Simulation summary

Na2TlHgF8 (space group P-1)
functional: r²SCAN
F 2p orbital occupancy per atom: 5.6
DOS-weighted average of E − E_VBM over occupied F 2p states: -1.93 eV

Sb2SeSI2 (space group Pm)
functional: r2SCAN+rVV10
Sb 5s orbital occupancy per atom: 1.9
DOS-weighted average of E − E_VBM over occupied Sb 5s states: -8.28 eV
Sb 5p orbital occupancy per atom: 2.4
Se 4p orbital occupancy per atom: 4.3
DOS-weighted average of E − E_VBM over occupied Se 4p states: -2.62 eV
S 3p orbital occupancy per atom: 4.5

K3Sm(BO3)2 (space group Pnma)
functional: r²SCAN
K 3p orbital occupancy per atom: 6.0
DOS-weighted average of E − E_VBM over occupied K 3p states: -12.40 eV
Sm 5d orbital occupancy per atom: 1.2
DOS-weighted average of E − E_VBM over occupied Sm 5d states: -3.04 eV
B 2p orbital occupancy per atom: 1.1
DOS-weighted average of E − E_VBM over occupied B 2p states: -4.11 eV

SrEuTcH6 (space group F-43m)
functional: r²SCAN
H 1s orbital occupancy per atom: 1.2
DOS-weighted average of E − E_VBM over occupied H 1s states: -3.85 eV

Ba2AuBi3 (space group Pmm2)
functional: r2SCAN+rVV10
Bi 6p orbital occupancy per atom: 3.9
bismuth 6p band centre (filled states only, Fermi level at zero): -2.41 eV

CeNi2Al3 (space group P6/mmm)
functional: r²SCAN
Al 3p orbital occupancy per atom: 2.3
aluminum 3p band centre (filled states only, Fermi level at zero): -3.19 eV

YFeSi2 (space group P21/m)
functional: r²SCAN
Y 4d orbital occupancy per atom: 2.3
yttrium 4d band centre (filled states only, Fermi level at zero): -2.78 eV
Fe 3d orbital occupancy per atom: 7.1
iron 3d band centre (filled states only, Fermi level at zero): -1.80 eV
Si 3p orbital occupancy per atom: 2.9
silicon 3p band centre (filled states only, Fermi level at zero): -3.64 eV

Ag3GeF7 (space group Cm)
functional: r²SCAN
F 2p orbital occupancy per atom: 5.6
DOS-weighted average of E − E_VBM over occupied F 2p states: -4.50 eV

La3Sc2Ag3 (space group Immm)
functional: r²SCAN
La 5d orbital occupancy per atom: 2.4
lanthanum 5d band centre (filled states only, Fermi level at zero): -1.49 eV
La 4f orbital occupancy per atom: 0.1
lanthanum 4f band centre (filled states only, Fermi level at zero): -1.36 eV
Sc 3d orbital occupancy per atom: 1.7
scandium 3d band centre (filled states only, Fermi level at zero): -0.90 eV

C13H13NOS (space group Pc)
functional: r2SCAN+rVV10
N 2p orbital occupancy per atom: 4.1
DOS-weighted average of E − E_VBM over occupied N 2p states: -5.94 eV
S 3p orbital occupancy per atom: 4.0
DOS-weighted average of E − E_VBM over occupied S 3p states: -2.15 eV

SiO2 (space group P2/c)
functional: r²SCAN
Si 3p orbital occupancy per atom: 0.9
DOS-weighted average of E − E_VBM over occupied Si 3p states: -4.57 eV
O 2p orbital occupancy per atom: 5.2
DOS-weighted average of E − E_VBM over occupied O 2p states: -2.70 eV

AgInF5 (space group Immm)
functional: r²SCAN
F 2p orbital occupancy per atom: 5.6
DOS-weighted average of E − E_VBM over occupied F 2p states: -2.58 eV

Cu4SbP10 (space group R3m)
functional: r²SCAN
P 3p orbital occupancy per atom: 3.6
phosphorus 3p band centre (filled states only, Fermi level at zero): -5.01 eV

SrNi2Fe(PO4)3 (space group Imma)
functional: r2SCAN+U
O 2p orbital occupancy per atom: 5.1
DOS-weighted average of E − E_VBM over occupied O 2p states: -3.29 eV

Tl9GdSe6 (space group I4/m)
functional: r2SCAN+rVV10
Se 4p orbital occupancy per atom: 4.5
DOS-weighted average of E − E_VBM over occupied Se 4p states: -2.22 eV

Na2BaSr2Sn2 (space group R-3m)
functional: r²SCAN
Ba 5p orbital occupancy per atom: 6.0
DOS-weighted average of E − E_VBM over occupied Ba 5p states: -14.35 eV
Sn 5s orbital occupancy per atom: 1.7
DOS-weighted average of E − E_VBM over occupied Sn 5s states: -6.31 eV
Sn 5p orbital occupancy per atom: 4.4
DOS-weighted average of E − E_VBM over occupied Sn 5p states: -0.86 eV

Li2Mg2US6 (space group C2/m)
functional: r²SCAN
U 6d orbital occupancy per atom: 3.0
U 5f orbital occupancy per atom: 2.8
DOS-weighted average of E − E_VBM over occupied U 5f states: -1.23 eV
S 3p orbital occupancy per atom: 4.8
DOS-weighted average of E − E_VBM over occupied S 3p states: -1.85 eV

Mn3Cr3Ti2O16 (space group P1)
functional: r2SCAN+U
Mn 3d orbital occupancy per atom: 4.8
DOS-weighted average of E − E_VBM over occupied Mn 3d states: -4.26 eV
Cr 3d orbital occupancy per atom: 3.9
DOS-weighted average of E − E_VBM over occupied Cr 3d states: -3.14 eV
Ti 3d orbital occupancy per atom: 1.8
DOS-weighted average of E − E_VBM over occupied Ti 3d states: -3.81 eV

ordered Ti2Sn0.5Ge0.5N (space group P-6m2)
functional: r²SCAN
Ge 4s orbital occupancy per atom: 1.5
germanium 4s band centre (filled states only, Fermi level at zero): -9.09 eV
Ge 4p orbital occupancy per atom: 2.9
germanium 4p band centre (filled states only, Fermi level at zero): -3.55 eV
N 2p orbital occupancy per atom: 4.1
nitrogen 2p band centre (filled states only, Fermi level at zero): -5.72 eV

CaAgIn5 (space group P4/mmm)
functional: r²SCAN
Ag 4d orbital occupancy per atom: 9.7
silver 4d band centre (filled states only, Fermi level at zero): -5.69 eV
In 5s orbital occupancy per atom: 1.3
indium 5s band centre (filled states only, Fermi level at zero): -5.33 eV
In 5p orbital occupancy per atom: 2.1
indium 5p band centre (filled states only, Fermi level at zero): -3.05 eV

Y3Ni4B4N3 (space group I4/mmm)
functional: r²SCAN
N 2p orbital occupancy per atom: 4.1
nitrogen 2p band centre (filled states only, Fermi level at zero): -5.38 eV

Th2Pt4BeSi3 (space group P-4m2)
functional: r²SCAN
Si 3p orbital occupancy per atom: 2.8
silicon 3p band centre (filled states only, Fermi level at zero): -4.05 eV

Rh4IrAl5 (space group P4/mmm)
functional: r²SCAN
Rh 4d orbital occupancy per atom: 8.5
rhodium 4d band centre (filled states only, Fermi level at zero): -3.64 eV
Ir 5d orbital occupancy per atom: 8.2
iridium 5d band centre (filled states only, Fermi level at zero): -4.04 eV
Al 3p orbital occupancy per atom: 2.1
aluminum 3p band centre (filled states only, Fermi level at zero): -5.05 eV

ScWMn (space group Imma)
functional: r²SCAN
Sc 3d orbital occupancy per atom: 1.8
scandium 3d band centre (filled states only, Fermi level at zero): -1.47 eV
W 5d orbital occupancy per atom: 5.3
tungsten 5d band centre (filled states only, Fermi level at zero): -2.08 eV
Mn 3d orbital occupancy per atom: 5.8
manganese 3d band centre (filled states only, Fermi level at zero): -2.00 eV